The Bᵢ⁰ defect in Mg₂IrCu₃ in R3̄m, no. 166 (24 atoms per supercell) was studied in mBEEF, where its density of states within about 0.4 eV of the Fermi level equals 0.329 states/eV per atom.
Within rev-vdW-DF2, Sb substituting for V in MoVSe3Te in P3m1 (1 in 4) is found to have a density of states within about 0.4 eV of the Fermi level of 0.403 states/eV per atom, a spin polarisation near the Fermi level of 2.76 %, a net spin moment of the cell of 2.818 μB and a largest spin moment on one atom of 0.963 μB.
Pd₆AuAg in P4/mmm, no. 123 was studied in DFT-r2SCAN, where its density of states within about 0.4 eV of the Fermi level equals 1.079 states/eV per atom.
Within DFT-r2SCAN, the Sn(Zn) defect in Fe₂ZnAl in I4/mmm, no. 139 (1 in every 9 substituted) is found to have a density of states within about 0.4 eV of the Fermi level of 0.584 states/eV per atom, a spin polarisation near the Fermi level of -41.90 %, a net spin moment of the cell of 42.49 μB and a largest spin moment on one atom of 2.544 μB.
Within DFT-r2SCAN, the Fᵢ⁰ defect in MgVF₆ in R3̄, no. 148 (32 atoms per supercell) is found to have a density of states within about 0.4 eV of the Fermi level of 0.195 states/eV per atom, a spin polarisation near the Fermi level of 88.97 %, a net spin moment of the cell of 3 μB and a largest spin moment on one atom of 0.802 μB.
Within DFT-HSE06, the V(Cu)⁰ defect in CsCu₄S₃ in P4/mmm, no. 123 (32 atoms per supercell) is found to have a density of states within about 0.4 eV of the Fermi level of 0.388 states/eV per atom.
The V(Bi)⁰ defect in Pd₆AgBi in P4/mmm, no. 123 (32 atoms per supercell) was studied in DFT-r2SCAN, where its density of states within about 0.4 eV of the Fermi level equals 0.847 states/eV per atom.
Within BEEF-vdW, PtNi₂Cu₃Al₆ in Fmm2, no. 42 is found to have a density of states within about 0.4 eV of the Fermi level of 0.240 states/eV per atom.